Calculated properties

With optB88-vdW//rev-vdW-DF2, we obtain for the elementary step HCHO* + * → CH2* + O* on Ru(0001) (remark: not checked against measurements) a reaction energy (each species adsorbed separately) of -1.08 eV.

Calculations on the reaction MoO2Br* + H2 → MoHOBr(OH)* on amorphous SiO2 with 4.1 OH per nm², carrying the product of O-H* + MoO2Br2 → O-MoO2Br* + HBr (cell footprint 1.45 nm²) with optB88-vdW//r2SCAN+rVV10 (remark: not checked against measurements; one patch of a glass that a learned potential made; the slab has a lower form) yield a reaction energy (from the separated reactants to the adsorbed products) of 0.11 eV.

With RPBE//r2SCAN+rVV10, we obtain for the etch step (*N)2(*NH)Si(NH2) + HF(g) → (*N)2(*NH)SiF + NH3(g) (HF replacing NH2) on amorphous Si3N4 slab bearing 4.3 NH2 and 4.3 NH per square nanometer of surface (Si center with Si-N distances of 1.71, 1.71, 1.81 and 1.85 Å before reaction, 1.71 Å bond cleaved, 1.16 nm² simulation cell) (remark: not checked against measurements; its edge-sharing tetrahedra may be unusually reactive; one patch of a glass that a learned potential made; one site of one small amorphous model; other bonds change too; the surface is metastable, as it has a lower form) a reaction energy (from the separated reactants to the separated products) of -1.44 eV, a reaction energy (from the separated reactants to the adsorbed products, before desorption) of -1.65 eV and a desorption energy of the gaseous product of 0.21 eV.

With r2SCAN+rVV10//rev-vdW-DF2, we obtain for the bond-breaking step that turns adsorbed Al(C2H5)F2 into adsorbed Al(C2H5)F plus fluorine adatom on Al/Co-terminated CoAl(110) (remark: this method puts whole depositions too far uphill; the slab's lower magnetic state isn't used) a reaction energy (each species adsorbed separately) of 0.47 eV.

Calculations on CCC(ads) → C2(ads) + C(ads) on mixed-terminated (Al/Ir) IrAl(110) with optB88-vdW//rev-vdW-DF2 (remark: not checked against measurements) yield a reaction energy (each species adsorbed separately) of -0.20 eV.

Calculations on CH2C(ads) → CH2(ads) + C(ads) on Cu(111) with optB88-vdW//rev-vdW-DF2 (remark: not checked against measurements) yield a reaction energy (each species adsorbed separately) of 2.44 eV.

With r2SCAN on r2SCAN+rVV10 geometries, we obtain for the reaction Si-O + NH3 → Si-NH2 + H-O of one molecule with one Si-O bond in borophosphosilicate glass (Si28B6P4O75, B:P:Si = 3:2:14) (representative scissile bond of 1.61 Å, attacked Si center 4-fold coordinated by O, departing O 2-fold by Si with a bond angle of 150°) (remark: the same calculation in r2SCAN+rVV10 missed its lab check on reaction energies; the glass is a bond-switching model) a reaction energy (from the free gas and the empty glass, negative if favourable) of 1.14 eV.

With rev-vdW-DF2//r2SCAN+rVV10, we obtain for the reaction Ru(tmm)(CO)3 → Ru(tmm)(CO)2* + CO* (Ru(tmm)(CO)3 = tricarbonyl(trimethylenemethane)ruthenium) on bare (110) face of molybdenum (cell footprint 1.12 nm²) (remark: not checked against measurements) a reaction energy (from the separated reactants to the adsorbed products, with the surface annealed) of -5.24 eV.

Calculations on the etch step *Hf + *OH + HBr(g) → *Hf-Br + H2O(g) (HBr turning OH into H2O) on aminated monoclinic-phase HfO2(001) whose surface holds 3.8 bridging NH2 and 3.8 bridging OH per nm² (simulation cell with a 1.06 nm² cross-section parallel to the surface) with r2SCAN+rVV10 (remark: not checked against measurements; other bonds change too; the surface is metastable, as it has a lower form) yield a reaction energy (from the separated reactants to the separated products) of 0.77 eV, a reaction energy (from the separated reactants to the adsorbed products, before desorption) of -1.54 eV and a desorption energy of the gaseous product of 2.31 eV.

With r2SCAN+rVV10//rev-vdW-DF2, we obtain for AlH2Br(ads) → AlHBr(ads) + H(ads) on Al-terminated γ-TiAl(110) (remark: this method puts whole depositions too far uphill; a bond is so stretched that an adsorbate may be little more than its pieces; the slab's lower magnetic state isn't used) a reaction energy (each species adsorbed separately) of -0.32 eV.

Calculations on the reaction H2O* + I* → HI* + OH* on Si-terminated MnP-type RhSi(011) (axes b < a < c) with r2SCAN+rVV10//rev-vdW-DF2 (remark: not checked against measurements) yield a reaction energy (each species adsorbed separately) of 0.41 eV.

With RPBE//rev-vdW-DF2, we obtain for loss of one H atom from adsorbed CHOH to the surface, forming COH* and H*, on Al-terminated CuAl2(001) (θ phase) (remark: not checked against measurements) a reaction energy (each species adsorbed separately) of 0.86 eV.

With rev-vdW-DF2, we obtain for the surface reaction CH2NH_ads → CH2_ads + NH_ads on Mo5Si3(110), Si termination (remark: not checked against measurements) a reaction energy (each species adsorbed separately) of -0.43 eV.

With HSE06-D3(BJ)//r2SCAN+rVV10 with a ωB97M-V cluster correction, we obtain for the reaction C (second layer) + Si (top layer) → C (top layer) + Si (second layer) (direct exchange between the top two layers; the two bonded atoms swap places directly, with no adatom or vacancy to help) on H-terminated Si(001)-(2×1) under +1.5% biaxial strain (cell cross-section 2.44 nm² parallel to the surface) (remark: not checked against measurements) a reaction energy of -0.49 eV.

With r2SCAN+rVV10, we obtain for the reaction Mo(CO)6 → Mo(CO)5* + CO at a full inhibitor layer of bis(dimethylamino)dimethylsilane (bound by SiMe2(NMe2)2 + H* → SiC4H12N* + C2H7N; 1.8 per nm²), less one molecule per cell, on amorphous Al2O3 surface bearing 7.2 OH groups per nm² (cell footprint 1.11 nm²) (remark: not checked against measurements; one patch of a glass that a learned potential made; the slab has a lower form) a reaction energy (from the separated reactants to the adsorbed products) of -0.41 eV and a reaction energy (from the separated reactants to the separated products) of -0.17 eV.

With rev-vdW-DF2//r2SCAN+rVV10, we obtain for the reaction MoOCl4 → MoOCl3* + Cl* at a full inhibitor layer of butanal (bound by butanal → C4H7O* + ½ H2; 4.0 per nm²) on bare (110) face of tungsten (cell footprint 1.48 nm²) (remark: not checked against measurements; a product has no bond to the surface, and might desorb; the inhibitors move aside, over an unknown barrier) a reaction energy (from the separated reactants to the adsorbed products) of -1.37 eV.

Calculations on the reaction Si3H8* + I* → SiH3SiH2SiH2* + HI* on Si-terminated Mo3Si(110) with RPBE//rev-vdW-DF2 (remark: not checked against measurements; an adsorbate has partly split) yield a reaction energy (each species adsorbed separately) of 0.84 eV.

Calculations on the reaction Al (adatom) + Ga (top layer) → Al (top layer) + Ga (adatom) (an adatom's exchange into the top layer) on clean (10-10) face of GaN (cell cross-section 1.32 nm² parallel to the surface) with rev-vdW-DF2//r2SCAN+rVV10 (remark: not checked against measurements) yield a reaction energy of -1.73 eV.

With RPBE//rev-vdW-DF2, we obtain for *TiI2 + *H → *TiI + *HI over Si-terminated TiSi(210) (cell axes b < c < a) (remark: this method puts whole depositions too far uphill) a reaction energy (each species adsorbed separately) of 1.93 eV.

Calculations on the reaction Mg-O + HF → Mg-F + H-O of one molecule with one Mg-O bond in MgSiO3 in the amorphous state (one representative site: d(Mg–O) = 2.35 Å, attacked Mg neighbors 6 O, leaving O neighbors 1 Si + 3 Mg, ∠Mg–O–X = 79°, 113°, 126° from this bond) with r2SCAN on r2SCAN+rVV10 geometries (remark: the same calculation in r2SCAN+rVV10 missed its lab check on reaction energies; a learned potential made the glass; other bonds change too; the search is unsure in glasses with a metal; the molecule falls apart with no barrier) yield a reaction energy (from the free gas and the empty glass, negative if favourable) of -0.48 eV.

Calculations on the reaction SiH4* → SiH3* + H* on Si-terminated tetragonal MoSi2(112) precovered with 12.1 O per nm² (1.24 nm² cell) with RPBE//rev-vdW-DF2 (remark: not checked against measurements; the surface itself rearranges; the layer has a lower arrangement that the search missed; may include a further rebuilding of the surface) yield a reaction energy (each species adsorbed separately) of 0.09 eV.

Calculations on the reaction cyclo[CCCHCHCH]* → cyclo[CCCCHCH]* + H* on Sc/Si-terminated ScSi(010) (axes c < a < b) with rev-vdW-DF2 (remark: not checked against measurements) yield a reaction energy (each species adsorbed separately) of 0.27 eV.

With r2SCAN+rVV10//rev-vdW-DF2, we obtain for the reaction Ti(CH3)Cl* → TiCl* + CH3* on N/Ti-terminated TiN(100) (remark: this method puts whole depositions too far uphill) a reaction energy (each species adsorbed separately) of 1.34 eV.

Calculations on cyclo[C(CO)CHCHCHCH]* + * → cyclo[C(C)CHCHCHCH]* + O* over Rh(211) with optB88-vdW//rev-vdW-DF2 (remark: not checked against measurements) yield a reaction energy (each species adsorbed separately) of -0.14 eV.